According to DFT-r2SCAN, Ir at the Co position (Ir_Co) in orthorhombic calcium cobalt copper nitride (Ca2CoCuN2) (space group Pmmm, No. 47) (1 in every 4 substituted) has a net spin moment of the cell of 0.051 μB and a largest spin moment on one atom of 1.520 μB.
At the DFT-PBEsol level, trigonal calcium zinc oxide (CaZnO2) (space group P3_121, No. 152) shows a lowest optical phonon at the zone centre (negative if imaginary) of 31.24 cm⁻¹.
At the DFT-PBEsol level, rhombohedral manganese zinc carbide (Mn2ZnC) (space group R3m, No. 160) shows a lattice constant a of 2.799 Å, a lattice constant c of 18.76 Å, a density of 7.327 g/cm³, a mean distance to the nearest neighbour of 2.102 Å and a shortest distance between two atoms of 1.923 Å.
According to PBEsol+DMFT, monoclinic CoSbTe (space group P2_1/c, No. 14) has a theoretical band gap of 0.00 eV.